Computed values

When the O atom (of those within 4 Å) whose 1s level changes most at an O vacancy (charge +2) in a-InGaO (In:Ga = 2:1) is calculated with LAK with a full core hole on r2SCAN geometries (remark: such values missed their lab check; a learned potential made the glass; some sites aren't minima in HSE06; some sites include a lasting rearrangement of the glass), the SD (1σ) of the shift in O K-edge XANES centroid energy over 35 sites is 0.32 eV, the shift in the centre of gravity of the O K-edge absorption with respect to the same atom in the absence of the defect, mean across the 11 sites with 2 In and 1 Ga bonded neighbours is -0.12 eV, the shift in the centre of gravity of the O K-edge absorption with respect to the same atom in the absence of the defect, mean across the 7 sites with 2 In and 2 Ga bonded neighbours is -0.14 eV, the average defect-induced shift in the spectral centroid of the O K edge, same atom with and without the defect, for the 5 absorbing sites bonded to 3 In is -0.05 eV, the shift in the centre of gravity of the O K-edge absorption with respect to the same atom in the absence of the defect, mean across the 6 sites with 3 In and 1 Ga bonded neighbours is -0.34 eV and the shift in the centre of gravity of the O K-edge absorption with respect to the same atom in the absence of the defect, mean across the 4 sites with 1 In and 2 Ga bonded neighbours is 0.10 eV.